Calculated properties

crystal & space group & case & method & remark & result \\
\hline
Sc4Pt2PdAg & R-3m & neutral Sc vacancy (8-fold site), 32-atom cell & HSE06 & - & density of states within about 0.4 eV of the Fermi level 0.482 states/eV per atom \\
Cu1 Ga4 Pd3 Y2 & P$\bar{4}$m2, tetragonal & - & AM05 & - & density of states within about 0.4 eV of the Fermi level 0.559 states/eV per atom \\
Nb2CN & P-6m2 & neutral N vacancy (site 1 of 2), 48-atom cell & PBEsol & - & density of states within about 0.4 eV of the Fermi level 0.477 states/eV per atom \\
Au2 Ca1 Pd3 & P6/mmm, hexagonal & substitutional La on the Ca site, 1 in 6 & r2SCAN+SOC & - & density of states within about 0.4 eV of the Fermi level 0.503 states/eV per atom \\
La4 Mg3 & P2/m, monoclinic & neutral vacant La site (14-fold site), 28-atom cell & HSE06 & - & density of states within about 0.4 eV of the Fermi level 1.007 states/eV per atom \\
Sc2Rh5ZnB2 & P4/mbm & N substituting for B, 1 in 8 & SOGGA11 & - & density of states within about 0.4 eV of the Fermi level 0.361 states/eV per atom \\
Mg1 Pd4 Zn3 & P4/mmm, tetragonal & substitutional Pb on the Mg site, 25% Pb & r2SCAN & - & density of states within about 0.4 eV of the Fermi level 0.250 states/eV per atom \\
WIr3 & Pm-3m & neutral Ir-on-W antisite, 32-atom cell & PBEsol & - & density of states within about 0.4 eV of the Fermi level 0.722 states/eV per atom \\
Hf1 In2 & P4/mmm, tetragonal & - & PBEsol & - & density of states within about 0.4 eV of the Fermi level 0.681 states/eV per atom \\
Al2 Ni1 Rh1 & P4/mmm, tetragonal & substitutional Pt on the Rh site (next to 8 Al and 6 Ni), 16.7% Pt & r2SCAN & - & density of states within about 0.4 eV of the Fermi level 0.502 states/eV per atom \\
Al4 Mo1 Ni2 Ti1 & Pmm2, orthorhombic & - & BLYP & - & density of states within about 0.4 eV of the Fermi level 0.662 states/eV per atom \\
NbVMo2 & Fm-3m & neutral V-on-Nb antisite, 32-atom cell & HSE06 & - & density of states within about 0.4 eV of the Fermi level 0.626 states/eV per atom \\
N5 Ta1 W4 & Cm, monoclinic & - & BLYP & - & density of states within about 0.4 eV of the Fermi level 0.466 states/eV per atom \\
Mg7In & C2/m & neutral In vacancy, 32-atom cell & PBEsol & - & density of states within about 0.4 eV of the Fermi level 0.441 states/eV per atom \\
Al2 O9 Sr3 Ti1 & P$\bar{3}$m1, trigonal & neutral vacant Sr site (site 2 of 2), 45-atom cell & r2SCAN+rVV10 & - & density of states within about 0.4 eV of the Fermi level 0.657 states/eV per atom \\
C6 Nb1 Ta3 Ti2 & P3m1, trigonal & neutral vacant Ti site (site 1 of 2), 48-atom cell & HSE06 & - & density of states within about 0.4 eV of the Fermi level 0.221 states/eV per atom \\
Sr2TaNb4O9 & P4/mmm & Se substituting for O (next to 2 Ta), 1 in 18 & r2SCAN & - & density of states within about 0.4 eV of the Fermi level 0.212 states/eV per atom \\
Cu4 Zn1 Zr1 & F$\bar{4}$3m, cubic & - & WC & - & density of states within about 0.4 eV of the Fermi level 0.369 states/eV per atom \\
UAu2Al2 & Cmme & - & HSE06 & not the ground state & density of states within about 0.4 eV of the Fermi level 0.469 states/eV per atom; spin polarisation near the Fermi level 13.09 %; largest spin moment on one atom 2.798 μB \\
TaNbMo5P7 & P3m1 & - & optB88-vdW & - & density of states within about 0.4 eV of the Fermi level 0.435 states/eV per atom \\
B1 Sn3 Zr5 & P6$_{3}$/mcm, hexagonal & substitutional Bi on the Sn site, 1 in 12 & r2SCAN+SOC & - & density of states within about 0.4 eV of the Fermi level 0.566 states/eV per atom \\
Ni1 Sb3 Zr5 & P6$_{3}$/mcm, hexagonal & - & r2SCAN+SOC & - & density of states within about 0.4 eV of the Fermi level 0.623 states/eV per atom \\
Sc2BiTe & R3m & - & PBEsol & - & density of states within about 0.4 eV of the Fermi level 0.586 states/eV per atom \\
Cu1 La1 O3 & Imma, orthorhombic & - & PBEsol & - & density of states within about 0.4 eV of the Fermi level 0.263 states/eV per atom \\